First-principles data

Crystal; Symmetry; Case; Theory; Remark; Result
AgO8P2Rh; C2/m; +2% biaxial strain in the (001) plane; MACE-MPA-0 (machine-learned potential); -; "E(ε) − E(0) 4.352 meV/atom; mean in-plane stress σ_∥ (positive = tensile) 2.614 GPa"
Ag4Al3; I4mm; +1.2% biaxial strain in the (001) plane; PET-OMAD-S (machine-learned potential); -; "E(ε) − E(0) 1.719 meV/atom; mean in-plane stress σ_∥ (positive = tensile) 1.380 GPa"
LiN3; R-3m; +2.25% shear strain between [0001] and [1-100]; r²SCAN; -; "E(ε) − E(0) -0.320 meV/atom; shear stress -0.416 GPa"
MoN4Ti2Zr; R3m; -1.5% biaxial strain in the (0001) plane, other dimensions held; PET-MAD-S 1.6 (machine-learned potential); -; "E(ε) − E(0) 7.877 meV/atom; mean in-plane stress σ_∥ (positive = tensile) -8.492 GPa"
Ag3In4Ni5; P3m1; +4.5% uniaxial strain along [11-20], other dimensions held; r²SCAN; doubtful; E(ε) − E(0) 17.06 meV/atom
AsSe4Tl3Zn; P1; +1% biaxial strain in the (001) plane, other dimensions held; PBEsol; -; "E(ε) − E(0) 1.049 meV/atom; mean in-plane stress σ_∥ (positive = tensile) 0.633 GPa"
potassium niobium oxide; Amm2; +4.5% shear strain between [001] and [100]; CHGNet 0.3.0 (machine-learned potential); -; "E(ε) − E(0) 5.032 meV/atom; shear stress 2.635 GPa"
Au2V; Cmcm; +1.2% biaxial strain in the (010) plane; MACE-MPA-0 (machine-learned potential); doubtful; "E(ε) − E(0) 4.055 meV/atom; mean in-plane stress σ_∥ (positive = tensile) 3.144 GPa"
Cl4H2Sn2; P2_1/c; +2% biaxial strain in the (001) plane, other dimensions held; rVV10; -; "E(ε) − E(0) 1.474 meV/atom; mean in-plane stress σ_∥ (positive = tensile) 0.448 GPa"
PdSn4; Ccce; +1% uniaxial strain along [100]; vdW-DF-C09; -; "E(ε) − E(0) 0.713 meV/atom; axial stress under uniaxial loading (tensile positive) 0.906 GPa"
CoNi3Si4; R3; +3% biaxial strain in the (11-20) plane, other dimensions held; MACE-MPA-0 (machine-learned potential); -; "E(ε) − E(0) 24.94 meV/atom; mean in-plane stress σ_∥ (positive = tensile) 11.06 GPa"
Co3Pd5; P4/mmm; -1.5% biaxial strain in the (001) plane; LDA; -; "E(ε) − E(0) 5.095 meV/atom; mean in-plane stress σ_∥ (positive = tensile) -4.614 GPa"
FeNi5; Pmmm; +2.25% shear strain between [001] and [010]; EAM (force field); -; "E(ε) − E(0) 2.077 meV/atom; shear stress 2.685 GPa"
strontium stannate; Imma; +2% biaxial strain in the (100) plane; PBEsol; doubtful: two programs disagree under PBEsol; E(ε) − E(0) 9.532 meV/atom
CoGe3La; I4mm; -1% biaxial strain in the (001) plane; PET-OMat-S (machine-learned potential); -; "E(ε) − E(0) 2.021 meV/atom; mean in-plane stress σ_∥ (positive = tensile) -1.796 GPa"
In4AlP4Sb; Imm2; +1.5% biaxial strain in the (001) plane; GFN1-xTB (tight binding); -; "E(ε) − E(0) 2.311 meV/atom; mean in-plane stress σ_∥ (positive = tensile) 0.956 GPa"
MgZn7O8; Cm; +1.6% biaxial strain in the (100) plane, other dimensions held; rigid-ion Morse (force field); -; "E(ε) − E(0) 5.913 meV/atom; mean in-plane stress σ_∥ (positive = tensile) 4.869 GPa"
Ca2O8Si3; C2/m; +1% biaxial strain in the (001) plane; PET-OMat-S (machine-learned potential); -; "E(ε) − E(0) 1.363 meV/atom; mean in-plane stress σ_∥ (positive = tensile) 2.016 GPa"
Ruddlesden-Popper strontium orthotitanate; I4/mmm; +1.5% biaxial strain in the (001) plane, other dimensions held; CHGNet 0.3.0 (machine-learned potential); -; "E(ε) − E(0) 4.954 meV/atom; mean in-plane stress σ_∥ (positive = tensile) 3.480 GPa"
scheelite lutetium orthovanadate; -; -2.4% biaxial strain in the (110) plane; r²SCAN; -; "E(ε) − E(0) 10.69 meV/atom; mean in-plane stress σ_∥ (positive = tensile) -5.453 GPa"
AgFe8; I4/mmm; -3.6% biaxial strain in the (001) plane, other dimensions held; PET-OMat-S (machine-learned potential); -; "E(ε) − E(0) 25.45 meV/atom; mean in-plane stress σ_∥ (positive = tensile) -3.941 GPa"
ZrSe3; -; sheet, +2.4% biaxial strain in its plane; r²SCAN; -; "E(ε) − E(0) 9.798 meV/atom; mean in-plane 2D stress (positive = tensile) 2.465 N/m"
Ag3TeSe4; Cmmm; +1% uniaxial strain along [001], other dimensions held; PET-OMat-S (machine-learned potential); doubtful: the cells may differ in a second way, such as a distortion that only some of them made, so their differences needn't come from the stated change; "E(ε) − E(0) -4.783 meV/atom; axial stress under uniaxial loading (tensile positive) 0.628 GPa"
In2AgAu3Sn3; P3m1; +6.75% shear strain between [11-20] and [0001]; PBEsol; -; "E(ε) − E(0) 4.418 meV/atom; shear stress 1.020 GPa"
AlFe3InSi3; P-1; +1% biaxial strain in the (001) plane; MACE-MPA-0 (machine-learned potential); -; "E(ε) − E(0) 2.224 meV/atom; mean in-plane stress σ_∥ (positive = tensile) 2.705 GPa"
ordered SrHf0.5Ti0.5O3; I4/m; +1.5% shear strain between [001] and [110]; MACE-MPA-0 (machine-learned potential); -; "E(ε) − E(0) 0.326 meV/atom; shear stress 1.142 GPa"
BeHg3Te5Zn; Pm; -3% biaxial strain in the (001) plane, other dimensions held; PBEsol; -; "E(ε) − E(0) 18.60 meV/atom; mean in-plane stress σ_∥ (positive = tensile) -3.399 GPa"
pseudobrookite-type O5Sc2Ti; -; +2.4% biaxial strain in the (001) plane, other dimensions held; MACE-MPA-0 (machine-learned potential); -; "E(ε) − E(0) 16.88 meV/atom; mean in-plane stress σ_∥ (positive = tensile) 8.229 GPa"
CrInTe4; P2/m; -4.5% uniaxial strain along [010]; PBEsol; doubtful; E(ε) − E(0) 7.745 meV/atom
87R-SiC; R3m; -1.5% uniaxial strain along [1-100]; r²SCAN; -; "E(ε) − E(0) 3.663 meV/atom; axial stress under uniaxial loading (tensile positive) -7.594 GPa"
MnNi6Zn; P-6m2; -3.6% uniaxial strain along [1-100]; PBEsol; doubtful; E(ε) − E(0) 10.94 meV/atom
BaScRhO6; P-31c; -3% biaxial strain in the (0001) plane, other dimensions held; r²SCAN; doubtful; E(ε) − E(0) 23.01 meV/atom